Computed values

Compound	Symmetry	Case	Theory	Remark	Result	expt.
CaTiSb2	R3m	-	MS0	-	mean atomic volume 26.6 Å³/atom	-
SrCO3	R3m	+2% uniaxial strain along [1-100]	MACE-MPA-0 (machine-learned potential)	-	lowest zone-center optical phonon frequency (negative if imaginary) 49.50 cm⁻¹	-
CsHF2	No. 166	-	DFT (PBEsol)	doubtful: two programs disagree under PBEsol; without LO-TO splitting	maximum zone-center phonon frequency (no LO-TO splitting) 1544 cm⁻¹	-
NbRuAl	P-6m2	-	PET-OMAD-S (machine-learned potential)	without LO-TO splitting	maximum zone-center phonon frequency (no LO-TO splitting) 365 cm⁻¹	-
CuP	No. 63	constrained to the RuP lattice	DFT (PBEsol)	-	average DOS within approximately ±0.2 eV of the Fermi level 0.399 states/eV per atom; ħω_p (directional average) 6.601 eV; bulk resistivity × MFP, directional mean 9.759 10⁻¹⁶ Ω m²	-
Mo2Co3Cu	P-6m2	-	DFT (PBEsol)	doubtful	formation enthalpy 0.20 eV atom⁻¹	-
Sc2Te	P4/nmm	-	r2SCAN meta-GGA	doubtful: it relaxed to a cell whose proportions differ from the given one's by over 8%	C33 21.96 GPa; C44 25.08 GPa; ν_H 0.180; speed of sound (longitudinal, polycrystalline) 3.888 km/s; S-wave velocity of the polycrystalline material 2.429 km/s; Debye temperature from elastic constants 266.5 K	-
InBSb2	No. 21	-	DFT (PBEsol)	-	calculated bandgap energy 0.00 eV	-
ZnCuSr2O4	No. 123	-	r2SCAN meta-GGA	-	mean atomic volume 15.8 Å³/atom	-
AuBa2P	No. 166	-	DFT (PBEsol)	-	conduction-band effective mass 0.25 mₑ	-
AlSbSiSe	No. 156	-	DFT-LDA	-	conduction-band effective mass 0.16 mₑ	-
Hg3Zn2MgS5Se	No. 8	-	PET-OMAD-S (machine-learned potential)	-	mean atomic volume 23.2 Å³/atom	-
Cu2MgB2	No. 139	-	DFT (PBEsol)	-	resistivity ρ at 300 K 16.3 uOhm cm	-
Ag3AuTi2	No. 99	-	r2SCAN meta-GGA	-	crystal density 10.08 g/cm^3; average distance from each atom to its closest neighbor 2.793 Å; lattice parameter a 3.409 Å; lattice constant c 8.734 Å; ⟨d_NN⟩ (Ti site, 10-fold coordination) 2.834 Å	-
MoC	No. 63	12 GPa	DFT (PBEsol)	-	mean atomic volume 10.2 Å³/atom	-
Ti4P5	No. 87	-	DFT (PBEsol)	-	C33 285.6 GPa; C44 43.86 GPa; ν_H 0.253; speed of sound (longitudinal, polycrystalline) 7.002 km/s; S-wave velocity of the polycrystalline material 4.027 km/s; Debye temperature from elastic constants 528.7 K	-
RhNbTa2	No. 123	-	r2SCAN-L	-	calculated bandgap energy 0.00 eV	-
PdIrO4	No. 65	-	DFT-LDA	-	magnetic moment per atom 0.00 μB per atom	-
In6Sb3Te2Se	No. 12	-	MACE-MPA-0 (machine-learned potential)	-	lowest zone-center optical phonon frequency (negative if imaginary) -25.70 cm⁻¹	-
H2HgNCl	No. 51	ε = +1% along [010], all other strain components zero	optB86b-vdW	-	calculated bandgap energy 2.52 eV	-
PtSSe	P2/m	-	rVV10	-	mean atomic volume 20.6 Å³/atom	-
ScSbO4	Cmmm	-	DFT-LDA	-	calculated bandgap energy 1.57 eV	-
Al2Ta3	No. 127	-	HSE06 hybrid DFT	doubtful: it includes the strain energy of another functional's geometry	formation enthalpy -0.33 eV atom⁻¹	-
CoMgGe	No. 129	+1.5% biaxial strain in (001), no Poisson relaxation	PET-OMAD-S (machine-learned potential)	-	energy difference ΔE with respect to the unstrained lattice 4.687 meV/atom; half-trace of the in-plane stress tensor (compression negative) 3.293 GPa	-
TiAl3-type Pd3In	I4/mmm	-	PET-OMAD-S (machine-learned potential)	-	lowest zone-center optical phonon frequency (negative if imaginary) 132.8 cm⁻¹	-
RhPrSi	No. 129	-	PET-OMat-S (machine-learned potential)	-	B_0 55 GPa	-
In4PAs3	C2/m	-	r2SCAN meta-GGA	-	formation enthalpy -0.14 eV atom⁻¹	-
Mn2Co3Tl	Cmmm	-	DFT (PBEsol)	without LO-TO splitting	maximum zone-center phonon frequency (no LO-TO splitting) 299 cm⁻¹	-
ScAl3N4	Pm	-	RPA@r2SCAN	-	formation enthalpy -1.58 eV atom⁻¹	-
fluorite-type SrCl2	-	ε = -2.4% along [110], all other strain components zero	G0W0+BSE	-	binding energy E_b of the lowest-energy direct exciton 0.739 eV; BSE refractive index at 589 nm 1.787	unstrained SrCl2 (Fm-3m): refractive index 1.65 (at 589 nm)
Ga3PAsSb	No. 44	-	PET-OMAD-S (machine-learned potential)	-	mean atomic volume 23.6 Å³/atom	-
SnZnAl2N4	No. 6	-	MACE-MPA-0+D3(BJ) (machine-learned potential)	-	lowest zone-center optical phonon frequency (negative if imaginary) 102.5 cm⁻¹	-